When magnesium iodate (space group #4) is calculated with an optimally tuned hybrid with spin-orbit coupling, the computed E_gap is 5.98 eV. When hexagonal Ni2In (space group #194) is calculated with r2SCAN, the magnetic moment is 0.00 μ_B/atom. When the (001) surface of RbPd2As2 (space group I4/mmm) (another cut) is calculated with r2SCAN, the surface energy is 0.49 J m⁻². We ran r2SCAN+rVV10 on CuTcO4 (space group Cmcm) and found that its magnetic moment is 0.00 μ_B/atom. When a crystal of SnS with lithium doping of 10^20 per cm³, thermally annealed at 350 °C following 700 °C growth at anion share 1 under hydrogen at 10^−4 bar is calculated with VASP (PBEsol with hybrid band edges) (remark: hydrogen from H2 or its compound with the anion, whichever gives it the lower chemical potential), the log₁₀(p/cm⁻³) is 20.08 and the log10(compensating charge concentration [cm^-3]) is 16.29. When NiAs-type titanium(II) selenide (10-12) is calculated with PBE, the surface energy is 0.74 J m⁻². When aluminum-doped 4H-SiC with a doping concentration of 10^19 cm⁻³, annealed at 1200 °C after growth at 1500 °C, an anion share of 0.5 and a hydrogen pressure of 10^−1 bar is calculated with our DFT code (r2SCAN) (remark: hydrogen from H2 or its compound with the anion, whichever gives it the lower chemical potential), the log₁₀(p/cm⁻³) is 18.25, the acceptor transition level relative to the VBM is 0.160 eV, the log10(compensating charge concentration [cm^-3]) is 12.95 and the dopant chemical potential relative to saturation is -0.546 eV. We ran PBE on L12 lanthanum tristannide (221) and found that its surface energy is 0.58 J m⁻². When mercuric tungstate (space group #15) is calculated with HSE06, the computed direct gap E_g^dir is 4.08 eV. We ran VASP (PBEsol with hybrid band edges) on GeSi:B (50% Si, N_B = 10^19.2 cm⁻³, T_growth = 900 °C) and found that its log₁₀(p/cm⁻³) is 19.20, its acceptor transition level relative to the VBM is 0.0172 eV and its dopant chemical potential relative to saturation is -0.0442 eV. When Ba3MgAl8 (space group P4/mmm) is calculated with r2SCAN, the E_form is -0.23 eV atom⁻¹. When NaLuO2 (space group C2/c) is calculated with r2SCAN, the high-frequency dielectric constant is 3.52, the minimum optical phonon frequency at q = 0 is 89 1/cm and the ω_max(Γ) with LO–TO splitting is 589 1/cm. We ran r2SCAN on Tl2CuAlF6 (space group #225) and found that its E_form is -2.54 eV atom⁻¹. When β-hafnium nitride bromide is calculated with DD-r2SCANH with spin-orbit coupling, the computed E_gap is 3.34 eV. When copper(I) orthovanadate (space group #121) is calculated with r2SCAN+U, the mean atomic volume is 11.5 Å³ per atom. When barium fluorohydride (space group #62) is calculated with r2SCAN, the depth of the in-gap state of the self-trapped hole is 3.89 eV. We ran r2SCAN+rVV10 on Th2Ge2As (space group #139) and found that its density is 9.20 g/cm³, its cohesive energy per atom is 5.82 eV atom⁻¹ and its electronic DOS g(E_F) is 0.392 per eV per atom. We ran r2SCAN on Ge: germanium with 2 O and 1 Si added, structure c1a950 and found that its E − E_start is -2.18 eV. We ran r2SCAN+rVV10 on MgInCl3 (space group #148) and found that its E_form is -1.70 eV atom⁻¹. We ran r2SCAN on ε-copper(I) antimonide and found that its magnetic moment is 0.00 μ_B/atom. We ran our DFT code (PBE) on Pd(111)-supported Pd3Au with an applied strain of −2% at 50 °C and found that its d-band center ε_d is -1.89 eV, its minimum exchange energy with the second layer is 0.43 eV, its adsorption energy (ΔE_ads) for CO is -1.82 eV and its CO* coverage is 0.50 ML. When the (001) surface of La4NiN (space group Cmcm) (no spin) is calculated with r2SCAN, the E_vac − E_F is 2.65 eV. When Dy2CrGeO8 (space group #119) is calculated with HSE06 (remark: 4f levels left out), the computed E_gap is 2.71 eV. When RbSrCl3 (space group #62) is calculated with r2SCAN+rVV10, the E_form is -2.68 eV atom⁻¹.